{"formula": "bond cleavage in adsorbed SiClF2 yielding SiF2* + Cl* on the Mo/Si termination of tetragonal MoSi2(110)", "xc": "rev-vdW-DF2", "Si-Cl bond length in the transition state (breaking bond) [Å]": 3.02, "magnitude of the TS imaginary frequency with the slab atoms held fixed [cm-1]": 52, "total net Bader charge of the adsorbed species in the TS geometry [e]": -0.61, "ZPVE correction to the forward barrier height [eV]": -0.01}
{"formula": "SiHCl3* ⟶ SiHCl2* + Cl* on a 9.0 nm⁻² Cl-precovered, Si-terminated CoSi2(111) surface", "case": "1.12 nm² cell", "xc": "rev-vdW-DF2", "remark": "the barrier may be too high, as the path starts above the reactants' lowest state; the saddle has no imaginary mode on a rigid slab; may include a further rebuilding of the surface; the saddle is mainly another motion than the bond's breaking", "Si-Cl bond length in the transition state (breaking bond) [Å]": 2.89, "total net Bader charge of the adsorbed species in the TS geometry [e]": -0.51, "ZPVE correction to the forward barrier height [eV]": -0.04}